Simulation summary

DFT (r2SCAN) predicts that K migration by the vacancy mechanism in Ir (Fm-3m) (on Ir's site, paired with a vacancy of Ir) has a Bader charge of K (at the transition state) of 0.57 e, a magnetic moment of K (at the transition state) of 0 μB, a relaxation volume (at the transition state) of 5.8 Å³ and a shortest K-Ir distance (at the transition state) of 2.68 Å.
DFT (r2SCAN) gives Zr-site K in amorphous Ru50Zr50 (mean of the per-site values) (remark: a learned potential made the glass) a Bader charge of K of 0.56 e, a Bader volume of K of 15.2 Å³, a magnetic moment of K of 0 μB and a distance from K to its nearest atom of 3.02 Å.
DFT (r2SCAN) gives K migration by the vacancy mechanism in Re (P63/mmc) (on Re's site, paired with a vacancy of Re) a Bader charge of K (in the lowest state) of 0.53 e, a magnetic moment of K (in the lowest state) of 0 μB, a relaxation volume (in the lowest state) of 4.7 Å³ and a shortest K-Re distance (in the lowest state) of 2.62 Å.
DFT (r2SCAN) predicts that vacancy-mediated potassium diffusion in zirconium nitride (No. 225) (replacing zirconium, with a zirconium-site vacancy as its partner) has a Bader charge of K (in the lowest state) of 0.61 e, a magnetic moment of K (in the lowest state) of 0 μB, a relaxation volume (in the lowest state) of 3.3 Å³ and a shortest K-N distance (in the lowest state) of 2.45 Å.
DFT (r2SCAN) predicts that W-site K in amorphous Ni55W45 (mean of the per-site values) (remark: a learned potential made the glass) has a Bader charge of K of 0.53 e, a Bader volume of K of 13.3 Å³, a magnetic moment of K of 0 μB and a distance from K to its nearest atom of 2.68 Å.